DFT results

| Compound | Case | Method | Remark | Result |
|---|---|---|---|---|
| a-InZnO (In:Zn = 5:1) | In atom (bonded to 5 O; 3.63 Å from the defect) at interstitial H (charge -1; as H on metal; nearest metals In at 1.8 Å, In at 1.9 Å, Zn at 2.2 Å, Zn at 3.5 Å and In at 3.5 Å) | LAK on r2SCAN geometries | such values missed their lab check, which had only other elements; a learned potential made the glass; usually not the lowest form at this charge | ¹¹⁵In C_Q 325 MHz |
| a-InGaO (In:Ga = 2:1) | In atom (bonded to 6 O; 3.38 Å from the defect) (the lower in coupling of 2 such) at an O vacancy (charge 0; the missing O was bonded to 2 In and 1 Ga; nearest metals In at 1.7 Å, Ga at 1.9 Å, In at 2.4 Å, In at 3.4 Å and In at 3.4 Å) | HSE06 on r2SCAN geometries | such values missed their lab check, which had only other elements; a learned potential made the glass; it may ionize in a larger cell | ¹¹⁵In C_Q -60 MHz |
| a-InZnO (In:Zn = 2:1) | In atom (bonded to 5 O; to 6 O without the defect; 2.61 Å from the defect) at interstitial H (charge -1; as a hydroxyl; nearest metals In at 2.5 Å, Zn at 2.5 Å, In at 2.6 Å, In at 2.7 Å and In at 3.0 Å) | r²SCAN | such values missed their lab check, which had only other elements; a learned potential made the glass; it may ionize in a larger cell; metals trap two of the electrons, and in HSE06 such forms are almost never as stable as charge +1 | ¹¹⁵In C_Q 252 MHz; electric field gradient asymmetry parameter 0.41 |
| amorphous In2O3 | In atom (bonded to 6 O at 2.09 to 2.23 Å), defect-free, quenched sample 5 | LAK on r2SCAN geometries | such values missed their lab check, which had only other elements; a learned potential made the glass | ¹¹⁵In C_Q -137 MHz |